DFT results

HSE06 run on diamond cubic Si (space group Fd-3m), Sn on Si's site next to Te on Si's site, in its lowest form at each charge (remark: a charge isn't stable at this strain) finished: ΔEf at +2% biaxial strain in the (001) plane, lowest-energy defect orientation, q = 0 = -421 meV